Computed values

Task: estimate the r2SCAN result for V_In with 3 added H near the a-HfO₂/a-In₂O₃ interface (3.0 Å into the amorphous In2O3 from interface 1) (remark: one site in one model; the glass itself may hold the carrier; includes a wider rearrangement of the stack; an unsure charge correction; the same calculation in HSE06 missed its lab check).
Answer: thermodynamic charge-state transition energy (+6/+2) measured from the valence band top of amorphous In₂O₃ 0.45 eV